## 2H-tungsten(IV) selenide (P63/mmc, no. 194), P_Se-H_i complex, 2H polytype, at the measured lattice, charge 0, atom: W with 1 P at 2.38 Å and 5 Se at 2.52 to 2.54 Å, 2.4 Å from the defect
HSE06 ΔSCF on r2SCAN geometries results
remark: such values missed their lab check, which had only other elements
ΔEB(W 4f) relative to the perfect crystal: -0.15 eV

## 2H-WS2 (P63/mmc), C on S's site next to a vacancy of S, 2H polytype, at the measured lattice, charge 0, atom: W with 1 C at 1.97 Å and 4 S at 2.37 to 2.39 Å, 2.0 Å from the defect
PBEsol ΔSCF on r2SCAN geometries results
remark: such values missed their lab check, which had only other elements
ΔEB(W 4f) relative to the perfect crystal: -0.18 eV